InAl3N2As2 (space group P3m1) by LDA -> theoretical band gap 0.00 eV